DFT results

h-BN, pair made of H in an interstitial position and a N antisite on the B site, at the measured lattice, charge -2, spin 1/2, about C1 symmetry, nucleus: N with 1 N at 1.35 Å and 2 B at 1.44 to 1.51 Å, 1.35 Å from the atom with the most spin | DD-PBE0 on HSE06 geometries | ¹⁴N Fermi contact hyperfine constant: 44.2 MHz | dipolar hyperfine coupling T of ¹⁴N (A∥ = A$_{iso}$ + 2T): 20.7 MHz | ¹⁴N quadrupole coupling constant e²qQ/h: 3.58 MHz | site spin magnetisation (Voronoi-cell integration): 0.345 electrons
wurtzite AlN [P6$_3$mc, No. 186], pair made of Al-site Mg and Al-site Ga, charge 0, spin 1/2, about Cs symmetry, nucleus: N with 4 Al at 1.89 to 1.90 Å, 2.9 Å from the atom with the most spin, mean of 2 alike | r2SCAN on HSE06 geometries (remark: in a test radical the isotropic part was over 25% off the all-electron value) | ¹⁴N Fermi contact hyperfine constant: 3.69 MHz | dipolar hyperfine coupling T of ¹⁴N (A∥ = A$_{iso}$ + 2T): 3.19 MHz
β-Si$_3$N$_4$ [P6$_3$/m, No. 176], Si-site Rh, charge -1, spin 1, about C1 symmetry, nucleus: N with 2 Si at 1.67 to 1.68 Å and 1 Rh at 1.91 Å, 1.91 Å from the atom with the most spin | r2SCAN on HSE06 geometries (remark: in a test radical the isotropic part was over 25% off the all-electron value) | ¹⁴N Fermi contact hyperfine constant: 9.71 MHz | dipolar hyperfine coupling T of ¹⁴N (A∥ = A$_{iso}$ + 2T): -2.55 MHz
wurtzite GaN, pair made of Ga-site Ge and Ga-site Ca, charge +1, spin 1/2, about C1 symmetry, nucleus: N with 3 Ga at 1.96 to 1.98 Å and 1 Ca at 2.25 Å, with the most spin | r2SCAN on HSE06 geometries (remark: in a test radical the isotropic part was over 25% off the all-electron value) | ¹⁴N Fermi contact hyperfine constant: 44.0 MHz | dipolar hyperfine coupling T of ¹⁴N (A∥ = A$_{iso}$ + 2T): 30.9 MHz
monoclinic HfO$_2$ [P2$_1$/c, No. 14], pair made of Hf-site Sr and O-site N, charge +2, spin 1/2, on the O site with 3 Hf at a mean 2.08 Å, about C1 symmetry, nucleus: N with 2 O at 1.34 to 1.38 Å, 3 Hf at 2.44 to 2.91 Å and 1 Sr at 2.99 Å, part of the defect and with the most spin | HSE06 | ¹⁴N Fermi contact hyperfine constant: 44.7 MHz | dipolar hyperfine coupling T of ¹⁴N (A∥ = A$_{iso}$ + 2T): 43.0 MHz | ¹⁴N quadrupole coupling constant e²qQ/h: 5.09 MHz | quadrupole asymmetry parameter: 0.39 | site spin magnetisation (Voronoi-cell integration): 0.682 electrons | atomic s spin population ρ$_s$ (PAW sphere): 0.024 electrons
cubic Y$_2$O$_3$, pair made of O-site N and O-site F, charge +1, spin 1/2, about C1 symmetry, nucleus: N with 4 Y at 2.31 to 2.48 Å, part of the defect and with the most spin | r2SCAN on HSE06 geometries (remark: in a test radical the isotropic part was over 25% off the all-electron value) | ¹⁴N Fermi contact hyperfine constant: 36.8 MHz | dipolar hyperfine coupling T of ¹⁴N (A∥ = A$_{iso}$ + 2T): 35.9 MHz